Simulation summary

Crystal	Symmetry	Case	Theory	Remark	Result	observed
Mg4Pt2AlSi	P-6m2	(0001) surface	r²SCAN	on the first side of (0001), next to Mg and Pt	barrier to splitting adsorbed H2 in r2SCAN 0.74 eV; barrier to splitting gaseous H2 in r2SCAN 0.654 eV; energy of H2's fragments side by side in r2SCAN 0.26 eV; transition-state energy for splitting H2 in r2SCAN 0.65 eV	-
AlB2-type scandium diboride	-	-	r²SCAN	-	elongation of the equilibrium shape 1.02; flatness of the equilibrium shape 1; mean surface energy of the equilibrium shape 2.53 J/m²; formation energy of a 5 nm particle -0.696 eV per atom; sphericity of the equilibrium shape 0.92; share of the equilibrium shape on {0001} 0.2 %	-
Rb$_{24}$Pb$_7$BiF$_{48}$	P1	-	r²SCAN	the magnetic order is undecided	largest atomic moment 0.16 μB; magnetisation 0.01 T; lead of parallel spins over the best other order 0.0 meV per magnetic atom	-
Bi$_2$InSe$_4$	R$\bar{3}$m	-	optB88-vdW	-	density 7.08 g/cm³; energy above competing phases 36 meV/atom; states at Fermi level 0.85 per eV per atom	-
Yb2Sn2O7	Fd-3m	-	HSE	-	computed least direct gap 4.08 eV	-
(10$\bar{1}$3) Ti$_2$Ni$_3$Zn surface	P6$_3$/mmc	-	r²SCAN	-	surface energy 2.02 J/m2	-
PuCuAl	Imma	-	r²SCAN	-	bulk modulus 82 GPa	-
wurtz-stannite AgCd$_2$GaS$_4$	-	-	HSE	-	computed band gap 2.22 eV	optical gap = 2.15 eV (orthorhombic, 300 K)